Computed values

We ran r²SCAN on GeSi2O6 (space group C222, no. 21) (+1.6% biaxial strain in the (001) plane) and found that its E(ε) − E(0) is 2.531 meV atom⁻¹ and its mean in-plane stress σ_∥ (positive = tensile) is 1.958 GPa.

We ran r²SCAN on Ba4Ta2O9 (space group P63/m, no. 176) (-1.2% uniaxial strain along [1-100]) and found that its E(ε) − E(0) is 0.734 meV atom⁻¹ and its σ (uniaxial, tension positive) is -1.142 GPa.

When RhC6N6H3 (space group P-31m, no. 162) (+2.4% biaxial strain in the (0001) plane, other dimensions held) is calculated with PET-OMat-S (machine-learned potential), the E(ε) − E(0) is 4.833 meV atom⁻¹ and the mean in-plane stress σ_∥ (positive = tensile) is 2.344 GPa.

We ran GGA-PBEsol on CsGeO6Cl (space group P312) (+0.8% uniaxial strain along [11-20]) and found that its E(ε) − E(0) is 0.337 meV atom⁻¹ and its σ (uniaxial, tension positive) is 1.124 GPa.

When sigma-Ta2Al (space group P42/mnm, no. 136) (-0.5% uniaxial strain along [100]) is calculated with EAM (force field), the E(ε) − E(0) is 0.197 meV atom⁻¹ and the σ (uniaxial, tension positive) is -0.693 GPa.

We ran MACE-MPA-0 (machine-learned potential) on TiVO4 (space group I41md, no. 109) (+2% uniaxial strain along [100]) and found that its E(ε) − E(0) is 2.746 meV atom⁻¹ and its σ (uniaxial, tension positive) is 4.225 GPa.

When AgAlGeS4 (space group I-4, no. 82) (-1% uniaxial strain along [001]) is calculated with PET-OMAD-S+D3(BJ) (machine-learned potential), the E(ε) − E(0) is 0.176 meV atom⁻¹ and the σ (uniaxial, tension positive) is -0.275 GPa.

We ran SevenNet-0 (machine-learned potential) on Ti5RuFe4 (space group P4/mmm, no. 123) (+2.4% uniaxial strain along [110], other dimensions held) and found that its E(ε) − E(0) is 4.880 meV atom⁻¹ and its σ (uniaxial, tension positive) is 4.577 GPa.